Simulation summary

## ferroelectric orthorhombic HfO$_2$, aluminum atom occupying a hafnium lattice site next to hydrogen in an interstitial position, charge -2, C1 symmetry, local vibrational mode: the 3rd highest of 3
DFT-r2SCAN results
harmonic frequency: 1117 cm⁻¹
harmonic frequency calculated in the 96-atom host supercell with one k-point: 1126 cm⁻¹
harmonic wavenumber with deuterium substituted for the hydrogen atom of the defect: 827 cm⁻¹
harmonic wavenumber after ¹⁶O → ¹⁸O isotopic substitution of one oxygen atom 2.27 Å from the defect's hydrogen: 1115 cm⁻¹

## Bi-doped polar orthorhombic HfO$_2$ (Pca2₁) with Bi on 6.25% of cation sites and charge-compensating vacancies on 1.56% of O sites, zero external stress, one special quasi-random Hf$_{30}$Bi$_2$O$_{63}$ cell, domain-wall-free switching with interchange of the spacer and polar layers
HSE06 on r2SCAN+rVV10 geometries results
remark: not checked against measurements; may be too low, as this method's own top may lie elsewhere
ferroelectric switching energy barrier: 46.2 meV per formula unit

## isolated Li⁰–Mg⁰ atom pair, unrestricted formalism, lowest electronic state obtained
scalar-relativistic PBE0 results
remark: unlike r2SCAN's
N$_α$ − N$_β$ at R = 0.1 Å: 1

## amorphous InZnO_x (In/Zn = 1/2), O atom (bonded to 2 In and 1 Zn; to 2 In and 2 Zn without the defect; 1.55 Å from the defect) at interstitial H (charge -1; as a hydroxyl; nearest metals Zn at 2.3 Å, Zn at 2.4 Å, Zn at 2.5 Å, In at 2.8 Å and Zn at 3.0 Å)
DFT-r2SCAN results
remark: such values missed their lab check; a learned potential made the glass; metals trap two of the electrons, and in HSE06 such forms are almost never as stable as charge +1
C_Q(¹⁷O): -3.86 MHz
η$_Q$: 0.62

## Ru adatom on Ir(100)
RPBE results
remark: the same calculation in r2SCAN+rVV10 missed its lab check on metal adatoms
E$_b$ of the adatom relative to the free atom (negative = bound): -5.332 eV

## a-Al$_2$O$_3$ (7.2 OH/nm²), surface Al atom (bonded to 5 O, and to S of the adsorbate; 2.0 Å below the adsorbate-free surface's top heavy atom) beside intact adsorbed EtSH, at a coverage of 0.90/nm²
r2SCAN on r2SCAN+rVV10 geometries results
remark: one small patch, and a learned potential made the glass; the surface is metastable, as it has a lower form
Al Bader charge (ground state): 2.50 e
Bader charge of Al with the core hole (hole charge included): 2.86 e

## clean Mo(110), C atom (bonded to 3 H and Si; one of 4 alike) of intact adsorbed SiMe3(NHSiMe3), at a coverage of 0.89/nm²
RPBE ΔSCF on r2SCAN+rVV10 geometries results
remark: not checked against measurements; the hole is probably overscreened in this small cell; a charge-transfer final state, so the main line may lie higher
core-level C 1s binding-energy shift (relative to C bonded to 3 H and Si in gaseous SiMe3(NHSiMe3), after adding the adsorbate-free surface's work function): 0.04 eV

## an extra Ir atom in amorphous HfSiO4, charge +1, mean over cells
HSE06 on r2SCAN geometries results
remark: not checked against measurements; a learned potential made the glass
migration barrier over 10 Å from the lowest-energy site: 2.46 eV

## zinc-blende AlAs in F-43m, cubic, tin atom occupying an arsenic lattice site, charge state -1, free-carrier scattering neglected
HSE06 (partly with r2SCAN force constants) + T-matrix and Boltzmann transport results
remark: the same calculation in r2SCAN missed its lab check on dopants that give free carriers; the defect's scattering is probably a little low
defect density threshold for 10% suppression of κ$_{ph}$ at room temperature: 4.4e+18 cm^-3
defect density threshold for 50% suppression of κ$_{ph}$ at room temperature: 6.9e+19 cm^-3

## GaN in P6$_3$mc, hexagonal, Ga-site Ni at an a-type TED, Burgers vector 1/3⟨11-20⟩, line along [0001], glide plane (1-100), core structure: 5/7 ring, one defect per 10.4 Å of line
HSE06 on r2SCAN geometries results
remark: the same calculation in r2SCAN missed its lab check in Si
defect–dislocation interaction energy, attraction counted as positive, Fermi energy 1.6 eV above the valence band edge: 2.12 eV
defect–dislocation interaction energy, attraction counted as positive, Fermi energy 2.8 eV above the valence band edge: 0.90 eV

## hydroxylated monoclinic ZrO2(-111), with 4.5 bridging OH per nm², reaction O-H* + HfCl4 → O-HfCl3* + HCl, 1.33 nm² cell, gas at 10 Pa
transition-state theory on optB88-vdW//r2SCAN+rVV10 results
remark: r2SCAN+rVV10 missed its lab check on sticking probabilities; a higher saddle may lie on the way; an unconfirmed saddle; includes a rearrangement of the surface; the saddle covers only part of the step; the saddle may be that of another motion; with estimated vibrations
Arrhenius E$_a$ of the reaction from the adsorbed state at 250 °C: 1.04 eV
log10(k/s⁻¹) from the adsorbed state at 250 °C: 3.2

## amorphous In-Zn oxide (In:Zn = 1:1), O atom (bonded to 1 In and 3 Zn at 1.91 to 2.18 Å), defect-free, quenched sample 3
DFT-r2SCAN results
remark: such values missed their lab check; a learned potential made the glass
C_Q(¹⁷O): 1.92 MHz
η$_Q$: 0.48

## c-Si, carbon in an interstitial position next to oxygen in an interstitial position, charge +1, spin 1/2, about Cs symmetry, nucleus: Si with 1 C at 1.81 Å and 3 Si at 2.34 to 2.39 Å, 1.81 Å from the atom with the most spin
DFT-HSE06 results
remark: sensitive to the k-mesh; rough, as it's sensitive to the k-mesh; the isotropic part lacks core polarization
smallest-magnitude principal value of the ²⁹Si hyperfine tensor: 27.1 MHz
²⁹Si principal hyperfine coupling constant (intermediate in magnitude): 30.2 MHz
²⁹Si principal hyperfine coupling constant of largest magnitude: 32.6 MHz

## Ga vacancy near the interface of Al2O3 on GaN(0001), 0.8 Å into the GaN from interface 1 (Ga-face (0001) GaN against Al$_2$O$_3$), site bonded to 3 N + 1 O
TASK results
remark: one site in one model; the defect moves or rebonds away from this site; includes a wider rearrangement of the stack; not converged with the cell's size; a broken-symmetry spin state; the same calculation in HSE06 missed its lab check
defect effective U parameter centered on charge state +1: 0.13 eV
defect effective U parameter centered on charge state 0: -0.95 eV

## TiSi$_2$ in Fddd, orthorhombic, self-supporting film (orientation (010), thickness 0.62 nm), slab of 9 atomic planes at 300 K, two silicon-terminated surfaces, each cut 0.72 Å above the next titanium plane, current flow parallel to [100], indexed with a shortest and c longest
DFT-r2SCAN results
remark: not checked against measurements
ballistic electrical conductance per unit width with a rigid -0.2 eV shift of the Fermi level: 3.25 G₀/nm
ballistic electrical conductance per unit width with a rigid -0.1 eV shift of the Fermi level: 3.48 G₀/nm
ballistic electrical conductance per unit width with a rigid +0.1 eV shift of the Fermi level: 4.38 G₀/nm
ballistic electrical conductance per unit width with a rigid +0.2 eV shift of the Fermi level: 3.81 G₀/nm

## CoAl in Pm-3m, cubic, self-supporting film (orientation (110), thickness 0.4 nm), 2-layer slab
RPBE on rescaled PBEsol geometries results
remark: functionals differ widely on its moments
electronic density of states at the Fermi energy, N(E$_F$): 1.22 states/(eV atom)

## amorphous SiO$_2$ surface with Si-CH$_3$ species at an areal density of 4.1 nm⁻², F atom (in CHF2; bonded to C; one of 2 alike) of reacted CF2 (turned into CHF2 (with H from the slab, on C)), at a coverage of 0.69/nm²
PBEsol ΔSCF on r2SCAN+rVV10 geometries results
remark: its lab check passed, but had no case like this; one small patch, and a learned potential made the glass; other products may be lower
F 1s core-level binding energy (CLBE, from the surface's pre-adsorption vacuum level, aligned to one measured peak): 691.86 eV

## one Y atom on defect-free freestanding single-layer 1T-HfSe$_2$, adatom at its binding site
r2SCAN+rVV10 results
remark: the spin state depends on the k-mesh
Hirshfeld-partitioned spin magnetization on Y: 0.21 Bohr magnetons
total spin magnetic moment: 3 Bohr magnetons

## HF$_2$⁻ attack on GeF$_3$-H in water leading to Ge–H cleavage, associative attack at 1 molar etchant, with 3 more water molecules included explicitly
ωB97M-V/SMD//B3LYP-D4 results
remark: this method missed its lab check
electronic complexation energy (reactant complex minus separated reactants): -18.5 kJ/mol
electronic energy of adduct IM1 with respect to the separated reactants: -83.3 kJ/mol
electronic energy of the second transition state relative to the separated reactants (Ge-F forms and H transfer): -72.6 kJ/mol
electronic energy of the second reaction intermediate (adduct) measured from the reactants at infinite separation: -95.1 kJ/mol
electronic energy of the third transition state relative to the separated reactants (Ge-H breaks and H transfer): -20.1 kJ/mol
electronic energy change from the isolated reactants to the product complex: -130.1 kJ/mol

## 4H-SiC, nitrogen in an interstitial position next to nitrogen in an interstitial position, 4H polytype, charge -1, spin 1/2, about C1 symmetry, nucleus: N with 1 C at 1.40 Å and 2 Si at 1.68 to 1.76 Å, part of the defect, 2.17 Å from the atom with the most spin
PBEsol on HSE06 geometries results
remark: this charge is never the stable one
¹⁴N isotropic hyperfine coupling constant: 1.30 MHz
axial part b of the ¹⁴N hyperfine interaction (A∥ = a$_{iso}$ + 2b): 4.24 MHz
C$_Q$(¹⁴N): 2.10 MHz
integrated spin magnetization in the atom's Voronoi volume: 0.083 electrons

## the reaction SiBr(CH3)3* → Si(CH3)3* + Br* on W(110)
optB88-vdW//rev-vdW-DF2 results
remark: the same calculation in rev-vdW-DF2 missed its lab check
E$_{TS}$ − E$_{IS}$, with the adsorbed reactant as initial state: 0.38 eV
energy of the activated complex relative to the reactant in the gas phase: -0.47 eV

## clean Ge(100)-p(2×2) with buckled dimers, reaction SiCl4 → SiCl3* + Cl*, 1.28 nm² supercell, gas pressure 10 Pa
transition-state theory on r2SCAN+rVV10 results
remark: this method missed its lab check on sticking probabilities; a lower path may exist; the product can fall back, so it assumes a further step that takes 1 s; with estimated vibrations
base-10 logarithm of the per-site net rate in s⁻¹ at 150 °C, assuming no competing reactions: -0.1
base-10 logarithm of the per-site net rate in s⁻¹ at 250 °C, assuming no competing reactions: 0.2
base-10 logarithm of the per-site net rate in s⁻¹ at 350 °C, assuming no competing reactions: 0.4
base-10 logarithm of the per-site net rate in s⁻¹ at 450 °C, assuming no competing reactions: -0.4

## isolated Ne⁰–I⁰ atom pair, for the lowest state found, signed by the polarity of the iodine end
scalar-relativistic r2SCAN results
dipole at 1.1 Å internuclear separation: -1.74 D
dipole at 1.2 Å internuclear separation: -2.15 D
dipole at 1.3 Å internuclear separation: -2.50 D
dipole at 1.4 Å internuclear separation: -2.81 D
dipole at 1.5 Å internuclear separation: -2.99 D
dipole at 1.6 Å internuclear separation: -2.94 D

## amorphous In-Ga-Zn oxide (In:Ga:Zn = 1:1:2), O atom (neighbours Zn at 1.95 Å (which has 4 O), Zn at 2.02 Å (4 O), In at 2.10 Å (6 O), In at 2.19 Å (4 O); 3.03 Å from the defect) at interstitial H (charge -1; as H on metal; nearest metals Zn at 1.7 Å, In at 1.9 Å, Zn at 2.7 Å, Ga at 2.9 Å and Zn at 3.4 Å)
HSE06 ΔSCF on r2SCAN geometries results
remark: not checked against measurements; a learned potential made the glass; usually not the lowest form at this charge; includes a lasting rearrangement of the glass; without the cell's charged background, about 0.2 eV higher per unit of positive charge
core-electron binding energy shift ΔCEBE of O 1s from the O mean in the defect-free film: -0.35 eV

## gaseous MoI⁻, septet, anion of: molybdenum monoiodide
ωB97X-D3(BJ) results
charge on the Mo atom from Hirshfeld population analysis (HPA): -0.45 e
charge on the I atom from Hirshfeld population analysis (HPA): -0.55 e
Hirshfeld N$_α$ − N$_β$ for the Mo atom: 5.81
Hirshfeld N$_α$ − N$_β$ for the I atom: 0.19

## HfO$_2$ + 6.25 at.% Cd (cation basis), orthorhombic Pbca, antipolar, with 3.12% of O sites empty to balance the dopant charge, zero stress, one Hf$_{30}$Cd$_2$O$_{62}$ special quasirandom structure (SQS)
DFT-PBEsol results
remark: not checked against measurements
smallest pseudocubic lattice constant: 4.986 angstrom
intermediate pseudo-cubic cell parameter: 5.082 angstrom
largest pseudocubic lattice parameter: 5.229 angstrom

## low-density a-InGaZnO$_4$ (ρ = 5.53 g/cm³), Ga atom (bonded to 4 O; 3.33 Å from the defect) at interstitial H (charge -1; as H on metal; nearest metals Ga at 1.5 Å, Ga at 2.5 Å, Zn at 2.8 Å, Ga at 3.3 Å and Ga at 3.4 Å)
DFT-r2SCAN results
remark: not checked against measurements; a learned potential made the glass; usually not the lowest form at this charge; includes a lasting rearrangement of the glass; without the cell's charged background, about 0.2 eV higher per unit of positive charge; with the core hole its sign may differ
ΔE$_B$(Ga 1s, initial state) with respect to the pristine-film Ga average: -0.05 eV
change in the atom's initial-state Ga 1s binding energy on introducing the defect: -0.02 eV

## reaction Al(N(CH3)2)2* → Al(N(CH3)2)* + N(CH3)2* on Al-terminated Al3Ta(110)
r2SCAN+rVV10//rev-vdW-DF2 results
remark: this method puts whole depositions too far uphill
energy change of the surface reaction, each species adsorbed on its own: 0.61 eV

## a shorted capacitor of polar (Pca21) HfO2 (001) between Si-ended CoSi2(001) electrodes, 8 cation planes thick, fluorite-type CoSi2 strained to fit the film, abrupt single-domain model, polarization counted from cubic fluorite
LDA on r2SCAN+rVV10 geometries results
remark: not checked against measurements; the electrode is strained by up to 5.6%
internal electric field along the film normal (positive along the polarization): -0.4 MV/cm

## gas-phase reaction In(OiPr)3 → In(OH)(OiPr)2 + propene
r2SCAN-D4//PBE0-D3(BJ) results
remark: not checked against measurements
single-step barrier height in enthalpy at 298 K: 229.4 kJ/mol

## polar o-phase (Pca21) Hf$_{0.5}$Zr$_{0.5}$O$_2$ (101) film with 6 layers of metal ions and vacuum on both sides, polarization along the c axis, alternating Hf/Zr layers, per 37 Å² surface cell: 3 adsorbed H$_2$O per side, 1 H⁺ moved from the positive to the negative side
one-shot HSE06 on r2SCAN+rVV10 orbitals and geometries results
remark: not checked against measurements; sensitive to the arrangement of H
ionisation potential shift relative to the clean slab (measured from the bulk valence band maximum, averaged over the two faces): -0.83 eV

## the Ir2Si-terminated MnP-type IrSi(101) / 7 atomic planes of N-terminated rock-salt TiN(111) / Ir2Si-terminated MnP-type IrSi(101) junction, listed from the bottom up, matched at 4:14:4 surface cells, strained by up to 1.5%, each crystal's close-packed rows turned from the last one's by 9° then 9°, the two leads aligned
DFT-r2SCAN results
remark: an idealized interface
layer spacing where TiN meets the upper IrSi slab: 1.93 angstrom
nearest-neighbour N–Si spacing (minimum) between the TiN and the overlying IrSi: 1.75 angstrom
nearest-neighbour N–Ir spacing (minimum) between the TiN and the overlying IrSi: 1.98 angstrom
nearest-neighbour Ti–Si spacing (minimum) between the TiN and the overlying IrSi: 2.98 angstrom
nearest-neighbour Ti–Ir spacing (minimum) between the TiN and the overlying IrSi: 2.91 angstrom